We ran DFT-r2SCAN on MgHg4STe4 (Imm2) (uniaxial strain ε = -2% along [001]) (remark: without LO-TO splitting) and found that its top zone-centre optical mode is 309 1/cm.
When Ni3Au2Bi (P-6m2) is calculated with SevenNet-0 (machine-learned potential) (remark: without LO-TO splitting), the top zone-centre optical mode is 227 1/cm.
When TaNi5 (F-43m) is calculated with DFT-HSE06 (remark: without LO-TO splitting), the top zone-centre optical mode is 457 1/cm.
When InSnCu4 (F-43m) is calculated with DFT-PBEsol (remark: without LO-TO splitting), the top zone-centre optical mode is 285 1/cm.
We ran SevenNet-0+D3(BJ) (machine-learned potential) on cubic CsCdCl3 (Pm-3m) (remark: without LO-TO splitting) and found that its top zone-centre optical mode is 210 1/cm.
We ran PET-MAD-S 1.6 (machine-learned potential) on Au3VSe4 (P-43m) (+1.5% (110) biaxial strain, out-of-plane dimension fixed) (remark: without LO-TO splitting) and found that its top zone-centre optical mode is 283 1/cm.
We ran DFT-PBEsol on ordered Ta0.5Nb0.5Pd5 (C2/m) (remark: without LO-TO splitting) and found that its top zone-centre optical mode is 229 1/cm.
When RbKCa2P2 (P4mm) is calculated with DFT-r2SCAN (remark: without LO-TO splitting), the top zone-centre optical mode is 253 1/cm.
We ran MACE-MPA-0 (machine-learned potential) on Cd3ZnSe3Te (Cm) (+0.75% uniaxial strain along [100]) (remark: without LO-TO splitting) and found that its top zone-centre optical mode is 173 1/cm.
We ran MACE-MPA-0 (machine-learned potential) on K2NaBi (F-43m) (remark: without LO-TO splitting) and found that its top zone-centre optical mode is 125 1/cm.
When Al4NP3 (Amm2) is calculated with DFT-PBEsol (remark: without LO-TO splitting), the top zone-centre optical mode is 556 1/cm.
We ran r2SCAN+D3(BJ) on Be6S5O (P31m) (+0.8% biaxial strain in the (0001) plane) (remark: without LO-TO splitting) and found that its top zone-centre optical mode is 678 1/cm.
When SrYPb4 (I-4m2) is calculated with HISS (remark: without LO-TO splitting), the top zone-centre optical mode is 129 1/cm.
When Sn3SeS5 (P3m1) ((0001) biaxial strain, ε = -0.75%) is calculated with PET-MAD-S 1.6+D3(BJ) (machine-learned potential) (remark: without LO-TO splitting), the top zone-centre optical mode is 371 1/cm.
We ran DFT-PBEsol on Pb2AsI (R3m) (remark: without LO-TO splitting) and found that its top zone-centre optical mode is 144 1/cm.
When B2 CoAl (Pm-3m) (+1.5% shear strain between [001] and [110]) is calculated with DFT (LDA) (remark: without LO-TO splitting), the top zone-centre optical mode is 363 1/cm.